Sc$_{5}$SiS$_{4}$ (I4/m) was studied in DFT (r2SCAN), where its bulk modulus equals 98 GPa. Ni$_{3}$Rh$_{2}$AgGa$_{4}$Bi (P4/nmm) was studied in DFT (r2SCAN), where its mean atomic volume equals 14.5 Å^3/atom. Within r²SCAN+rVV10, the Y$_{5}$Ag$_{2}$Sb$_{2}$ (100) surface (Cmce) is found to have a surface energy of 0.89 J m-2. Within DFT (r2SCAN), ScWC2 (I41/amd) is found to have a ρ$_{calc}$ of 9.58 g/cm3, an E$_{coh}$ per atom of 7.24 eV atom⁻¹ and a DOS at E$_{F}$ of 0.227 per eV per atom.